DFT results

According to r²SCAN, Na₄Cu₂Te₂S [Cmcm, orthorhombic] has a calculated density of 3.38 g cm⁻³, a formation energy with respect to competing phases of 111 meV atom⁻¹ and an atomization energy per atom of 2.92 eV per atom.
At the r2SCAN+rVV10 level, BeGaAsTe [P222₁, orthorhombic] shows a calculated density of 5.19 g cm⁻³, a formation energy with respect to competing phases of 24 meV atom⁻¹ and an atomization energy per atom of 3.54 eV per atom.
According to r²SCAN, Y₂Hf₃ [Pbcm, orthorhombic] has a calculated density of 8.79 g cm⁻³, a formation energy with respect to competing phases of 39 meV atom⁻¹, an atomization energy per atom of 5.43 eV per atom and a N(EF) of 0.73 per eV per atom.
According to r2SCAN+rVV10, radium carbonate [P2₁/m, monoclinic] has a calculated density of 5.72 g cm⁻³, a formation energy with respect to competing phases of 17 meV atom⁻¹ and an atomization energy per atom of 5.97 eV per atom.
According to r²SCAN, Cr₇Nb₅O₂₄ [Cmm2, orthorhombic] has a calculated density of 5.27 g cm⁻³, a formation energy with respect to competing phases of 16 meV atom⁻¹, an atomization energy per atom of 6.08 eV per atom and a N(EF) of 0.14 per eV per atom.
According to r²SCAN, full-Heusler Co₂CrGe has a calculated density of 8.75 g cm⁻³, a formation energy with respect to competing phases of -3 meV atom⁻¹, an atomization energy per atom of 4.30 eV per atom and a N(EF) of 0.49 per eV per atom.
According to r²SCAN, ordered BeGe₀.₄Si₀.₆N₂ [Pna2₁, orthorhombic] has a calculated density of 3.97 g cm⁻³, a formation energy with respect to competing phases of 4 meV atom⁻¹ and an atomization energy per atom of 5.57 eV per atom.
According to r2SCAN+rVV10, Mg₃ZnN [Pm3̄m, cubic] has a calculated density of 3.32 g cm⁻³, a formation energy with respect to competing phases of 136 meV atom⁻¹, an atomization energy per atom of 2.78 eV per atom and a N(EF) of 0.32 per eV per atom.
According to r²SCAN, CuTcO4 [Cmcm] has a calculated density of 4.79 g cm⁻³, a formation energy with respect to competing phases of -19 meV atom⁻¹ and an atomization energy per atom of 4.87 eV per atom.
According to r²SCAN, double perovskite LiLa₂NbO₆ has a calculated density of 6.10 g cm⁻³ and an atomization energy per atom of 6.61 eV per atom.
According to optB86b-vdW, NaLi5MgTe4 [R3m] has a calculated density of 3.51 g cm⁻³ and a formation energy with respect to competing phases of 27 meV atom⁻¹.
According to r²SCAN, SiN [P-3m1] has a calculated density of 2.77 g cm⁻³ and an atomization energy per atom of 5.53 eV per atom. Measurements on SiN (phase not stated) find a density of 3.17 g/cm³ (silicocyanogen, (Si2N2)x).
At the r²SCAN level, Co₂RhIr [R3m, rhombohedral] shows a calculated density of 13.59 g cm⁻³, a formation energy with respect to competing phases of 56 meV atom⁻¹, an atomization energy per atom of 5.44 eV per atom and a N(EF) of 0.97 per eV per atom.
At the r²SCAN level, LaNi4Ru [P-62m] shows a calculated density of 8.94 g cm⁻³, an atomization energy per atom of 4.96 eV per atom and a N(EF) of 1.007 per eV per atom.
According to r²SCAN, Na₆Ti₁₄N₂₁ [P3̄, trigonal] has a calculated density of 4.10 g cm⁻³, a formation energy with respect to competing phases of 40 meV atom⁻¹, an atomization energy per atom of 5.68 eV per atom and a N(EF) of 0.20 per eV per atom.
At the r²SCAN level, Ge₂ClF₃ [P2₁3, cubic] shows a calculated density of 3.67 g cm⁻³, a formation energy with respect to competing phases of 36 meV atom⁻¹ and an atomization energy per atom of 3.78 eV per atom.
At the r²SCAN level, Zr₈Ni₉Sn₈ [F4̄3m, cubic] shows a calculated density of 7.93 g cm⁻³, an atomization energy per atom of 5.23 eV per atom and a N(EF) of 0.157 per eV per atom.
According to r²SCAN, KTa₄C₂N₄ [P2₁/m, monoclinic] has a calculated density of 8.80 g cm⁻³, a formation energy with respect to competing phases of 122 meV atom⁻¹, an atomization energy per atom of 7.00 eV per atom and a N(EF) of 0.15 per eV per atom.
According to GGA-PBEsol, LiY₂Rh₂ [P4/mbm, tetragonal] has a calculated density of 6.47 g cm⁻³, a formation energy with respect to competing phases of 106 meV atom⁻¹ and a N(EF) of 0.71 per eV per atom.
At the r²SCAN level, Cs₄Sc₃O₆ [P3̄1m, trigonal] shows a calculated density of 3.93 g cm⁻³, a formation energy with respect to competing phases of 178 meV atom⁻¹ and an atomization energy per atom of 4.97 eV per atom.
At the r²SCAN level, Na2Sn(PO4)2 [P-3] shows a calculated density of 3.40 g cm⁻³, a formation energy with respect to competing phases of -6 meV atom⁻¹ and an atomization energy per atom of 5.00 eV per atom.
At the r2SCAN+rVV10 level, SnSe2 [I41/acd] shows a calculated density of 5.08 g cm⁻³, a formation energy with respect to competing phases of 71 meV atom⁻¹ and an atomization energy per atom of 3.33 eV per atom. In experiments on SnSe2 (P-3m1), the cohesive energy is 3.03 eV per atom (heats of formation). In experiments on SnSe2 (trigonal, P-3m1), the density is 6.01 g/cm³.
According to r²SCAN, PtCuZn₂ [I4/mmm, tetragonal] has a calculated density of 12.08 g cm⁻³, a formation energy with respect to competing phases of -16 meV atom⁻¹, an atomization energy per atom of 3.54 eV per atom and a N(EF) of 0.27 per eV per atom.
At the r²SCAN level, Ba₃GeO₄ [P4̄, tetragonal] shows a calculated density of 5.74 g cm⁻³, a formation energy with respect to competing phases of 62 meV atom⁻¹ and an atomization energy per atom of 5.19 eV per atom.
At the r²SCAN level, Ba₂TiO₃(TeO₃) [R3, rhombohedral] shows a calculated density of 5.97 g cm⁻³, a formation energy with respect to competing phases of 102 meV atom⁻¹ and an atomization energy per atom of 5.46 eV per atom.
At the r2SCAN+rVV10 level, ordered Mg₀.₂₅Zn₀.₇₅Te [I4̄2m, tetragonal] shows a calculated density of 5.15 g cm⁻³, a formation energy with respect to competing phases of 13 meV atom⁻¹ and an atomization energy per atom of 2.74 eV per atom.
At the r²SCAN level, ordered Ni₂Ge₀.₅Si₀.₅ [Pnma, orthorhombic] shows a calculated density of 8.11 g cm⁻³, a formation energy with respect to competing phases of 9 meV atom⁻¹, an atomization energy per atom of 4.92 eV per atom and a N(EF) of 0.23 per eV per atom.
At the r²SCAN level, LiEr3Ir2 [P-3m1] shows a calculated density of 12.52 g cm⁻³, a formation energy with respect to competing phases of 3 meV atom⁻¹ and a N(EF) of 0.45 per eV per atom.
According to r²SCAN, Ta₃Co₄Si₄ [Immm, orthorhombic] has a calculated density of 10.53 g cm⁻³, a formation energy with respect to competing phases of 92 meV atom⁻¹, an atomization energy per atom of 6.13 eV per atom and a N(EF) of 0.43 per eV per atom.
At the r²SCAN level, CoIr14Ga16 [Fm-3m] shows a calculated density of 14.83 g cm⁻³, a formation energy with respect to competing phases of 24 meV atom⁻¹, an atomization energy per atom of 5.26 eV per atom and a N(EF) of 0.22 per eV per atom.
According to r²SCAN, NaScPd₆ [P4/mmm, tetragonal] has a calculated density of 9.31 g cm⁻³, an atomization energy per atom of 4.17 eV per atom and a N(EF) of 0.833 per eV per atom.
According to r²SCAN, Ti3Re2AuHg [Cmmm] has a calculated density of 13.33 g cm⁻³, a formation energy with respect to competing phases of 26 meV atom⁻¹, an atomization energy per atom of 5.12 eV per atom and a N(EF) of 0.34 per eV per atom.